* Ca2WO5 (space group C2), (001) surface, ending in O over Ca: r²SCAN outward relaxation of surface O atoms relative to the slab center -0.04 Å
* Sm2OS2 (space group P21/c), (001) surface, ending in S over S and O: r²SCAN surface energy 0.88 J/m²